At the HISS level, a V$_\text{Zr}$ center in zircon-type ZrSiO$_4$ (net spin 1 μB at charge -1 and 0 μB at charge -2) (remark: one charge is never the lowest (negative U); from an extrapolated curve; such barriers missed their lab check, and real ones can be far lower) shows a classical hole capture barrier at charge -2 from the configuration coordinate diagram of 0.06 eV.
At the HSE06 on r2SCAN geometries level, Ce_Sn-doped Zn$_2$SnO$_4$ (P$_{4122}$) at 25% site fraction, 3.1×10²¹ Ce/cm³ (periodic array of neutral dopants, at the undoped r2SCAN lattice, no spin-orbit coupling) (remark: not checked against measurements) shows a mean energy of the Ce f level in the conduction band (above the valence band edge) of 4.37 eV, a bottom of the Ce f level in the conduction band (above the valence band edge) of 4.09 eV, a top of the Ce f level in the conduction band (above the valence band edge) of 4.66 eV, a filling of the Ce f level in the conduction band of 0.0 % and a share on Ce of the Ce f level in the conduction band of 95 %.
At the HSE06 ΔSCF on r2SCAN+rVV10 geometries level, a C atom (bonded to N and 3 C; one of 2 alike) of intact adsorbed SiH2(NHtBu)2 on OH-terminated m-ZrO$_2$($\bar{1}$11) (4.5 bridging OH nm⁻²) (coverage 0.75 per nm²) (remark: its lab check passed, but had no case like this; a bond of the surface opens) shows a C 1s core-level binding energy (CLBE, from the surface's pre-adsorption vacuum level, aligned to one measured peak) of 290.69 eV.
At the rev-vdW-DF2 level, two-layer CaI$_2$ with antiparallel alignment and atomic planes ordered AbC AcB from bottom to top (sites lettered from the bottom, anions in capitals) (remark: not checked against measurements) shows a theoretical band gap of 3.69 eV.
At the r²SCAN level, an O atom (bonded to 2 Ga and 1 Zn; 3.32 Å from the defect) at an O vacancy (charge +2; the missing O was bonded to 3 Ga; nearest metals Ga at 2.5 Å, Ga at 3.3 Å, Zn at 3.3 Å, Zn at 3.4 Å and Ga at 3.5 Å) in a-Ga-Zn-O (cation ratio Ga:Zn = 2:1) (remark: such values missed their lab check; a learned potential made the glass; includes a lasting rearrangement of the glass) shows a ¹⁷O C_Q of -5.47 MHz and an EFG asymmetry parameter η of 0.82.
According to ωB97M-V/SMD//B3LYP-D4, Si–N bond cleavage by aqueous H$_2$F$_3$⁻ in the silicon nitride cluster model Si(NH$_2$)$_2$(OH)-N(SiH$_3$)$_2$ (3 further explicit waters, etchant at 1 mol/L, associative path) (remark: this method missed its lab check) has a ΔE$_{elec}$(separated reactants → TS4, H transfer) of -109.5 kJ mol⁻¹, a relative electronic energy of intermediate 4 (adduct, separated reactants = 0) of -110.4 kJ mol⁻¹, an electronic energy of transition state 5 (H transfer) vs. separated reactants of -95.8 kJ mol⁻¹, an electronic energy of the fifth intermediate (adduct) relative to the separated reactants of -114.5 kJ mol⁻¹, a ΔE(TS6) relative to separated reactants, Si-N bond cleavage of -109.5 kJ mol⁻¹ and an electronic energy of the post-reactive complex measured from the reactants at infinite separation of -207.8 kJ mol⁻¹.
According to harmonic transition-state theory on optB88-vdW//rev-vdW-DF2, Co(acac)2* + O* → Co(acac)* + CH$_3$C(O)$_2$CHC(CH$_3$)O* on Co(0001) (acac: acetylacetonate) (remark: the same calculation in rev-vdW-DF2 missed its lab check on barriers; only an estimate, as no saddle converged) has a log10 of the forward reaction rate per site in s⁻¹ at unit coverages and 200 °C of -14.9, a log10 of the forward reaction rate per site in s⁻¹ at unit coverages and 300 °C of -10.1, a log10 of the forward reaction rate per site in s⁻¹ at unit coverages and 400 °C of -6.7 and a log10 of the reverse rate coefficient in s⁻¹ per surface site at 300 °C, for unit coverages of the reacting species of -1.1.
At the binary-encounter-Bethe (BEB) theory on G0W0 levels//ωB97X-D3(BJ) level, gaseous SiF(OMe) (name: fluoro(methoxo)silicon) (remark: not checked against measurements) shows an electron energy at the peak of the ionisation cross section of 84 eV.